Hf1 O2 Pb1 S1 [P4/mmm, no. 123]; rev-vdW-DF2; cell volume per atom 17.4 Å^3/atom